According to r²SCAN, KYHg2F8 (Pmmm) has a mean atomic volume of 14.8 Å³ per atom. According to r2SCAN+rVV10, C12H8N2O4Zn (Fdd2) has an E_form of -0.33 eV/atom. At the r2SCAN+U level, Na3LiNiSeO6 (C2) shows a hole effective mass along the a axis of 6.1 m_e, a hole effective mass along [010] of 6.4 m_e and a hole effective mass perpendicular to the ab plane of 24 m_e. At the HSE06 level, In2GeTe6 (C2/c) shows a calculated E_gap of 1.25 eV. At the HSE06 level, RbBeInF6 (P2_1/m) shows a calculated E_gap of 7.34 eV. According to r²SCAN, Sc3NiCu2 (Cmmm) has a 44 component of the elastic stiffness tensor in Voigt notation of 48.1 GPa, a 55 component of the elastic stiffness tensor in Voigt notation of 48.2 GPa and a 66 component of the elastic stiffness tensor in Voigt notation of 42.5 GPa. According to r2SCAN+U, KFeTeO6 (P312) has a magnetic moment per atom of 0.33 μB per atom. At the r²SCAN level, NaMgP (P4/nmm) shows a mean atomic volume of 21.7 Å³ per atom. At the r²SCAN level, Co2NbIn (Fm-3m) shows a first-neighbor distance r(Co–In) of 2.66 Å and a first-neighbor distance r(Co–Nb) of 2.66 Å. At the r²SCAN level, NbCrIr6 (P-6m2) shows a N(E_F) including spin-orbit coupling of 0.60 per eV per atom and an atomization energy per atom with SOC of 6.43 eV/atom. At the r2SCAN + spin-orbit coupling level, CoRhGe2 (Pmc2_1) shows a magnetic anisotropy constant K of 0.46 MJ/m³ and a magnetocrystalline anisotropy (MCA) of 0.16 meV per magnetic atom. According to HSE06, Mg2MnF6 (P4_2/mnm) has a largest magnitude of the magnetisation integrated over one Mn-centred atomic sphere of 4.26 μ_B.